Simulation summary

When cleavage of the SiF₂-Si back bond (the Si-Si bond) by water with NH₃ as helper on an edge of a ten-atom Si cluster capped with H, representing a Si(100) face, in aqueous solution (1 M etchant, 3 more waters treated explicitly, associative channel) is calculated with r2SCAN-D4/SMD//B3LYP-D4 (remark: this method missed its lab check), the ΔG_RC relative to isolated reactants (T = 25 °C) is 31.8 kJ/mol, the activation free energy from the separated reactants to the first transition state (Si–O bond formation) at 25 °C is 32.0 kJ/mol, the relative free energy ΔG of the adduct IM1 at 25 °C (separated reactants taken as zero) is 13.7 kJ/mol, the ΔG‡(TS2, H transfer) measured from the separated reactants at 25 °C is 14.5 kJ/mol, the Gibbs energy ΔG of the 2nd intermediate (addition complex) relative to the infinitely separated reactants at 25 °C is -20.4 kJ/mol and the Gibbs free energy of TS3 relative to separated reactants (Si–Si cleavage, 25 °C) is 9.1 kJ/mol.
We ran r2SCAN+rVV10//rev-vdW-DF2 on the ALD surface step Ir(CH₂CHCH₂)(CO)₃* + O* → Ir(CH₂CHCH)(CO)₃* + OH* on Ir(211) with 7.7 nm⁻² of preadsorbed O (slab cell with a surface area of 1.82 nm²) (remark: the same calculation in rev-vdW-DF2 missed its lab check on clean surfaces' barriers; only an estimate, as no saddle converged; the clean surface's cell may differ in width) and found that its transition-state destabilisation relative to the clean surface, both energies referenced to the gas (positive = less stable) is 2.06 eV.
When an O atom (neighbours Ga at 1.94 Å (which has 3 O), Zn at 2.03 Å (4 O), In at 2.19 Å (5 O), In at 2.25 Å (6 O); 3.37 Å from the defect) at an O vacancy holding one H (charge -1; as H on metal; the missing O was bonded to 1 In, 1 Ga and 2 Zn; nearest metals Zn at 1.6 Å, Ga at 1.7 Å, Zn at 2.0 Å, In at 2.6 Å and Zn at 3.2 Å) in amorphous mixed oxide of indium, gallium and zinc in the atomic proportions 4:2:3 is calculated with HSE06 on r2SCAN geometries (remark: such values missed their lab check; a learned potential made the glass; it may ionize in a larger cell; metals trap two of the electrons, and in HSE06 such forms are almost never as stable as charge +1; the sign means little, as η is near 1), the oxygen-17 quadrupolar coupling C_Q is 2.01 MHz and the EFG asymmetry parameter η is 0.87.
We ran ωB97M-V/SMD//B3LYP-D4 on the aqueous cleavage of the Si-Br bond of Si(SiH3)3-Br (a cluster model of silicon after a halogen's etch) by acid hydrolysis with H3O⁺ (1 further explicit water, etchant at 1 mol/L, associative path) (remark: this method missed its lab check; no saddle was found, so a constrained structure stands in for it; with so few waters the separated reactants lie too high, so the etchant seems too reactive) and found that its electronic energy ΔE of the first TS (formation of the silicon-oxygen bond) with the isolated reactants as zero is 29.8 kJ/mol and its ΔE_elec of the Si–Br bond-breaking transition state TS2 vs. separated reactants is 59.8 kJ/mol.